DFT-LDA run on PtSnS2Se2, 2D form finished: effective mass of electrons = 0.49 m0
DFT (PBEsol) run on Ru3Ag in P4/mmm, (110) surface, 7.6 Å film (remark: doubtful) finished: DOS within ~0.2 eV of E_F = 1.066 states/eV per atom
DFT (PBEsol) run on Al2In3P2As3 in Cm, (010) slab, 8.3-Å-thick slab finished: electron affinity (EA) = 4.07 eV
DFT (PBE) run on ScAlO3 (scandium aluminate) in R3c finished: bulk modulus B_0 = 179 GPa [measured: ScAlO3 (GdFeO3-type perovskite, Pnma): bulk modulus 218 GPa (isothermal, from high-pressure compression)]
r2SCAN meta-GGA run on Co4Ti4SbAs3 in P-43m, Sc dopant on a Ti site (site 1 of 2), on 1 of 8 sublattice sites finished: substitution energy = 0.49 eV
DFT (PBEsol) run on NbW2Mo in Imm2 finished: DOS within ~0.2 eV of E_F = 0.424 states/eV per atom, average Fermi velocity = 7.519 10⁵ m/s
HSEsol run on SiO2 in Pna21 finished: calculated largest gap near E_F = 7.382 eV, calculated energy gap between occupied and unoccupied states = 7.382 eV [measured: SiO2 (phase not stated): band gap 8.6 eV]
DFT (PBEsol) run on ordered GaAs0.8Sb0.2 in Cm, (010) slab, 4.1-Å-thick slab finished: electron affinity (EA) = 3.77 eV
DFT (PBE) run on FeSi-type RuGe, (001) slab, 12.0-Å-thick slab finished: surface energy = 1.61 J m-2
DFT-LDA run on MoWN in I41md, (110) slab, 6.0-Å-thick slab finished: DOS within ~0.2 eV of E_F = 0.825 states/eV per atom
r2SCAN meta-GGA run on B2 CoAl in Pm-3m, (110) surface, 8.0 Å film (remark: doubtful: it includes the strain energy of another functional's geometry) finished: surface energy = 2.48 J m-2
DFT (PBEsol) run on cubic cadmium telluride, neutral Cd vacancy, supercell of 32 atoms, under cadmium-rich conditions (remark: doubtful) finished: defect formation enthalpy ΔH_f = 2.29 eV